Calculated properties

Calculations on trigonal BaLuHO₂ (P3₂21) with DD-RSH-CAM with spin-orbit coupling yield a theoretical excess of the least direct gap over the band gap by DD-RSH-CAM of 0.14 eV.
Calculations on monoclinic OsAs₄ (P2₁/c) with r²SCAN+rVV10 yield a bulk modulus of 137 GPa.
Calculations on tetragonal Ir₂InSi₂ (I4/mmm) with r2SCAN meta-GGA yield a volume of 16.4 Å³/atom.
Calculations on monoclinic TiNiPt₃Zn₃ (Pm) with r2SCAN meta-GGA yield a shear modulus of 65 GPa and a Young's modulus of 175 GPa.
Calculations on cubic Ba₂GaNbO₆(211) surface (Fm3̄m) with r2SCAN meta-GGA yield a surface energy of 1.17 J/m2.
Calculations on monoclinic CrTi₂₃O₄₈ (Cm) with r2SCAN meta-GGA yield a density of 3.74 g/cm³, an energy above competing phases of 10 meV/atom and a cohesive energy of 6.71 eV/atom.
Calculations on rhombohedral Lu(NH₂)₃ (R3̄c) with HSE06 hybrid DFT yield a formation energy of -0.64 eV/atom.
With HSEsol, we obtain for monoclinic In₁₅GeTe₈S₁₆ (Cm) a density of 4.46 g/cm³.